rev-vdW-DF2 run on tetragonal cesium superoxide (space group I4/mmm, no. 139) finished: computed bandgap = 0.00 eV